First-principles data

Q: What does DFT-r2SCAN give for Be on Hf's site in monoclinic HfO2 (space group P21/c) (net spin 0 μB at charge 0 and 1 μB at charge -1, in a metastable form at charge 0) (remark: it has rearranged away from the named sites; the same atoms are lower as another defect; one charge is never the lowest (negative U); one vibration describes it poorly; the host also self-traps holes; from an extrapolated curve; such barriers missed their lab check, and real ones can be far lower)?
A: The classical h⁺ capture barrier (CCD curve crossing, q_initial = -1) is 0.52 eV.